Computed values

WTe2 on Mo0.5W0.5Te2 by r²SCAN+rVV10 -> binding energy E_b 17.21 meV Å⁻², van der Waals gap 3.907 Å, interfacial dipole -0.035 eV
Os(0001) on WO3(001) (monoclinic tungsten trioxide structure) by r²SCAN+rVV10 (remark: this method failed a lab check: a work of adhesion's change between two substrates) -> work of separation (WoS) 0.89 J/m2, work of adhesion (capped at twice the metal surface energy) 0.89 J/m2, Young contact angle θ_Y 139 °
W5Si3 contact to diamond (001) by r2SCAN meta-GGA -> interfacial energy γ 4.25 J/m2
La2Ni3 contact to AlP (110) by r2SCAN meta-GGA -> interfacial energy γ -1.06 J/m2
orthorhombic KO (111) with a monoclinic MoTe2 (001) overlayer by r²SCAN+rVV10 -> d_min (film–substrate) 3.39 Å, interfacial dipole 2.63 eV
face-centered cubic Pt (100) on a cubic CoAl2O4 (100) substrate by r²SCAN+rVV10 with HSE06 band edges (remark: this method failed a lab check: a barrier's change between two metals on one substrate) -> φ_Bn 1.95 eV, φ_Bp 3.13 eV
MoS2/W0.75Mo0.25S2 heterobilayer by r²SCAN+rVV10 with HSE06 band edges (remark: this method failed a lab check: barrier for holes) -> valence-band offset (W0.75Mo0.25S2 minus MoS2) 0.284 eV
orthorhombic Ag2BaSnSe4 (010) with a hexagonal TaSi2 (0001) overlayer by r²SCAN+rVV10 -> d_min (film–substrate) 2.46 Å, interfacial dipole -0.50 eV
Si in place of Ga or In at the interface of TiN(001) on In0.5Ga0.5As(001), 1.44×10¹⁴ per cm² by HSE06 hybrid DFT (remark: a nearly equal site gives another shift; the Fermi level reaches a band edge; a coarse k-mesh; an idealized interface; the same calculation in r2SCAN failed its lab check on Si and Ge) -> electron Schottky barrier height shift, doped minus undoped 0.02 eV
RuV deposited on a-SiO2 by r2SCAN meta-GGA (remark: a learned potential made the glass) -> effective metal work function 4.084 eV, work function of the separated electrode 4.120 eV
AlP0.9375As0.0625/In0.125Al0.3125Ga0.5625P heterostructure, strained to GaP (001) by HSE06 + SOC -> conduction-band offset (In0.125Al0.3125Ga0.5625P minus AlP0.9375As0.0625) 0.377 eV, valence-band offset (AlP0.9375As0.0625 minus In0.125Al0.3125Ga0.5625P) -0.427 eV, calculated band gap of AlP0.9375As0.0625 2.135 eV, calculated band gap of In0.125Al0.3125Ga0.5625P 2.085 eV
tetragonal CuInSe2 (110) with an orthorhombic Sr2Ta2O7 (010) overlayer by r²SCAN+rVV10 -> work of interfacial separation 0.67 J/m2, d_min (film–substrate) 2.14 Å, interfacial dipole -1.35 eV
Pt (001) on top of Sr-terminated SrHfO3 (101) by r²SCAN+rVV10 with HSE06 band edges -> φ_Bn 2.95 eV
PdGa contact to Si (111) by r²SCAN with HSE06 band edges (remark: this method failed its lab check) -> φ_Bn 0.69 eV, φ_Bp 0.43 eV
Al0.4375In0.5625As/In0.0625Al0.9375As0.5625Sb0.4375 heterostructure, strained to InP (001) by HSE06 + SOC -> conduction-band offset (In0.0625Al0.9375As0.5625Sb0.4375 minus Al0.4375In0.5625As) 0.470 eV, valence-band offset (Al0.4375In0.5625As minus In0.0625Al0.9375As0.5625Sb0.4375) -0.230 eV, calculated band gap of Al0.4375In0.5625As 1.293 eV, calculated band gap of In0.0625Al0.9375As0.5625Sb0.4375 1.533 eV
cubic IrP3 (100)/tetragonal K2MgH4 (001) by r²SCAN+rVV10 with HSE06 band edges -> valence-band offset (IrP3 minus K2MgH4) 1.86 eV, conduction-band offset (IrP3 minus K2MgH4) -2.05 eV